DFT results

r2SCAN gives CaLa<sub>2</sub>Zn<sub>2</sub> (P4/mbm) a number of electrons in occupied 5d states per La atom of 2.8, a normalized first moment of the occupied La 5d projected density of states about E<sub>F</sub> of -1.21 eV, a number of electrons in occupied 4f states per La atom of 0.1, a normalized first moment of the occupied La 4f projected density of states about E<sub>F</sub> of -0.78 eV, a number of electrons in occupied 3d states per Zn atom of 9.9 and a normalized first moment of the occupied Zn 3d projected density of states about E<sub>F</sub> of -7.13 eV. r2SCAN predicts that Zn<sub>6</sub>Ga<sub>12</sub>Al (R-3) has a number of electrons in occupied 3d states per Zn atom of 9.9, a normalized first moment of the occupied Zn 3d projected density of states about E<sub>F</sub> of -7.89 eV, a number of electrons in occupied 4s states per Ga atom of 1.2, a normalized first moment of the occupied Ga 4s projected density of states about E<sub>F</sub> of -6.17 eV, a number of electrons in occupied 4p states per Ga atom of 2.3 and a normalized first moment of the occupied Ga 4p projected density of states about E<sub>F</sub> of -3.98 eV. r2SCAN predicts that Hf<sub>5</sub>Te<sub>4</sub> (I4/m) has a number of electrons in occupied 5d states per Hf atom of 3.3, a normalized first moment of the occupied Hf 5d projected density of states about E<sub>F</sub> of -2.19 eV, a number of electrons in occupied 5s states per Te atom of 1.7, a normalized first moment of the occupied Te 5s projected density of states about E<sub>F</sub> of -12.56 eV, a number of electrons in occupied 5p states per Te atom of 4.2 and a normalized first moment of the occupied Te 5p projected density of states about E<sub>F</sub> of -4.31 eV. r2SCAN+U predicts that TlNpSn<sub>2</sub>Cl<sub>8</sub> (P-1) has a number of electrons in occupied 5s states per Sn atom of 1.9, a barycentre of the filled part of the Sn 5s band referenced to the valence band edge E<sub>v</sub> of -5.13 eV, a number of electrons in occupied 5p states per Sn atom of 1.3, a number of electrons in occupied 3p states per Cl atom of 5.4 and a barycentre of the filled part of the Cl 3p band referenced to the valence band edge E<sub>v</sub> of -3.07 eV. r2SCAN gives Ti<sub>6</sub>NiAl<sub>2</sub> (P-62m) a number of electrons in occupied 3d states per Ti atom of 2.9, a normalized first moment of the occupied Ti 3d projected density of states about E<sub>F</sub> of -1.28 eV, a number of electrons in occupied 3d states per Ni atom of 8.7, a normalized first moment of the occupied Ni 3d projected density of states about E<sub>F</sub> of -2.89 eV, a number of electrons in occupied 3p states per Al atom of 2.6 and a normalized first moment of the occupied Al 3p projected density of states about E<sub>F</sub> of -2.26 eV. r2SCAN gives P2Te2O9 (Cc) a number of electrons in occupied 2p states per O atom of 4.9 and a barycentre of the filled part of the O 2p band referenced to the valence band edge E<sub>v</sub> of -3.17 eV. r2SCAN gives Pb3IrO7 (Cmcm) a number of electrons in occupied 6s states per Pb atom of 1.4, a barycentre of the filled part of the Pb 6s band referenced to the valence band edge E<sub>v</sub> of -6.87 eV, a number of electrons in occupied 6p states per Pb atom of 0.9, a barycentre of the filled part of the Pb 6p band referenced to the valence band edge E<sub>v</sub> of -4.32 eV, a number of electrons in occupied 5d states per Ir atom of 6.5 and a barycentre of the filled part of the Ir 5d band referenced to the valence band edge E<sub>v</sub> of -3.70 eV. r2SCAN gives MgMo<sub>2</sub>Si<sub>2</sub> (P4/mbm) a number of electrons in occupied 4d states per Mo atom of 5.8, a normalized first moment of the occupied Mo 4d projected density of states about E<sub>F</sub> of -2.83 eV, a number of electrons in occupied 3p states per Si atom of 2.9 and a normalized first moment of the occupied Si 3p projected density of states about E<sub>F</sub> of -4.56 eV. r2SCAN+U predicts that Rb<sub>4</sub>NpO<sub>5</sub> (I4) has a number of electrons in occupied 2p states per O atom of 4.8 and a barycentre of the filled part of the O 2p band referenced to the valence band edge E<sub>v</sub> of -1.60 eV. r2SCAN+U gives BaNiCo<sub>2</sub>F<sub>8</sub> (P-1) a number of electrons in occupied 2p states per F atom of 5.8 and a barycentre of the filled part of the F 2p band referenced to the valence band edge E<sub>v</sub> of -3.59 eV. r2SCAN+rVV10 gives Np2O3Cl4 (P-1) a number of electrons in occupied 6d states per Np atom of 1.6, a barycentre of the filled part of the Np 6d band referenced to the valence band edge E<sub>v</sub> of -3.52 eV, a number of electrons in occupied 5f states per Np atom of 3.6, a barycentre of the filled part of the Np 5f band referenced to the valence band edge E<sub>v</sub> of -1.34 eV, a number of electrons in occupied 2p states per O atom of 4.4 and a barycentre of the filled part of the O 2p band referenced to the valence band edge E<sub>v</sub> of -3.17 eV. r2SCAN+rVV10 gives Sr4TeS3 (R-3m) a number of electrons in occupied 5s states per Te atom of 1.8, a barycentre of the filled part of the Te 5s band referenced to the valence band edge E<sub>v</sub> of -9.77 eV, a number of electrons in occupied 5p states per Te atom of 5.4, a barycentre of the filled part of the Te 5p band referenced to the valence band edge E<sub>v</sub> of -1.32 eV, a number of electrons in occupied 3p states per S atom of 5.4 and a barycentre of the filled part of the S 3p band referenced to the valence band edge E<sub>v</sub> of -2.19 eV.